CuCoAs2O7 [P1] | r2SCAN+U (remark: Some of its fitted couplings may be false, so none of these values can be relied on) | site-averaged Cu spin moment (incl. induced contributions) 1 Bohr magnetons | site-averaged Co spin moment (incl. induced contributions) 3 Bohr magnetons
CrMgO3 [No. 2] | r2SCAN+U | site-averaged Cr spin moment (incl. induced contributions) 2 Bohr magnetons
V2CrRh [P4/mmm] | r2SCAN | site-averaged V spin moment (incl. induced contributions) 1.24 Bohr magnetons | site-averaged Cr spin moment (incl. induced contributions) 1.45 Bohr magnetons
CrBeCsSe3 [No. 63] | r2SCAN+rVV10 | site-averaged Cr spin moment (incl. induced contributions) 3 Bohr magnetons
FeS2C2N2 [No. 12] | r2SCAN+rVV10 | site-averaged Fe spin moment (incl. induced contributions) 4 Bohr magnetons
RuSr2K3O6 [No. 12] | r2SCAN | site-averaged Ru spin moment (incl. induced contributions) 3 Bohr magnetons
green phase CuLu2BaO5 | r2SCAN+U | site-averaged Cu spin moment (incl. induced contributions) 1 Bohr magnetons
GaIrCoY2 [No. 44] | r2SCAN | site-averaged Co spin moment (incl. induced contributions) 1.02 Bohr magnetons
Al12Fe [No. 204] | r2SCAN | site-averaged Fe spin moment (incl. induced contributions) 0.93 Bohr magnetons
Y2CoS2O14Te2 [No. 2] | r2SCAN+U | site-averaged Co spin moment (incl. induced contributions) 3 Bohr magnetons
AgCa2BaF8 [No. 2] | r2SCAN | site-averaged Ag spin moment (incl. induced contributions) 1 Bohr magnetons
IrRbHCl6 [No. 6] | r2SCAN+rVV10 | site-averaged Ir spin moment (incl. induced contributions) 1 Bohr magnetons
PdZnCs2F6 [No. 225] | r2SCAN | site-averaged Pd spin moment (incl. induced contributions) 2 Bohr magnetons
Bi2RuO5 [P21/c] | r2SCAN | site-averaged Ru spin moment (incl. induced contributions) 1.84 Bohr magnetons
FeMnSrP2 [No. 119] | r2SCAN | site-averaged Mn spin moment (incl. induced contributions) 3.63 Bohr magnetons | site-averaged Fe spin moment (incl. induced contributions) 2.65 Bohr magnetons
ReTl2I2Br4 [No. 12] | r2SCAN+rVV10 | site-averaged Re spin moment (incl. induced contributions) 3 Bohr magnetons